ωB97M-V//ωB97X-D3(BJ) predicts that the dissociation of MoH(CO)4 into Mo(CO)4 and H in the gas phase (remark: not checked against measurements) has a bond dissociation energy at 0 K of 1.79 eV.
rev-vdW-DF2 gives the reaction CCCHCCHO* + O* → CCCHCCO* + OH* on the Cu(111) surface (remark: not checked against measurements) a reaction energy (each species adsorbed separately) of -0.02 eV.
RPBE on r2SCAN geometries gives solute Mn atoms in WC (P-6m2) (element-rich limits at μ_i = μ_i(pure element) or where a vacancy formation energy reaches zero, other compounds neglected) (remark: not checked against measurements) an equilibrium activation energy of diffusion as an interstitial, from its most stable site (W-rich) of 8.26 eV and an equilibrium activation energy of diffusion as an interstitial, from its most stable site (C-rich) of 8.66 eV.
RPBE on r2SCAN geometries predicts that Ni diffusion by exchange with a vacancy in TiN (Fm-3m) (substituting for N, as a complex with a vacant N site) (remark: the same calculation in r2SCAN missed its lab check) has an activation energy of diffusion at a fixed vacancy concentration of 2.42 eV.
scalar-relativistic r2SCAN predicts that an isolated pair of neutral P and V atoms (lowest electronic state found, spin-unrestricted) has a net number of unpaired spins (0.45 Å apart) of 0.00, a net number of unpaired spins (0.5 Å apart) of 0.00, a net number of unpaired spins (0.7 Å apart) of 4, a net number of unpaired spins (0.8 Å apart) of 2, a net number of unpaired spins (0.9 Å apart) of 4 and a net number of unpaired spins (1 Å apart) of 4.
r2SCAN-D4//ωB97X-D3(BJ) gives the gas-phase dissociation PH2Me → PH2 + CH3 (remark: not checked against measurements) a bond dissociation energy at 0 K of 2.75 eV.
HSE06-D3//r2SCAN+rVV10 predicts that EtSH adsorbed on β-Si3N4(0001) with 6.0 OH and 6.0 NH per nm² (undissociated, 0.67 molecules/nm²) (remark: not checked against measurements; the surface is metastable, as it has a lower form) has an adsorption energy (negative if bound) of -0.55 eV.
ωB97M-V//PBE0-D3(BJ) predicts that the gas-phase reaction CuCp(PH3) → CuCp + PH3 (remark: this method missed its lab check) has a bond dissociation enthalpy at 298 K of 162.7 kJ/mol, a Gibbs energy of reaction at 298 K and 1 bar of 118 kJ/mol, a Gibbs energy of reaction at 500 K and 1 bar of 86 kJ/mol and a Gibbs energy of reaction at 700 K and 1 bar of 54 kJ/mol.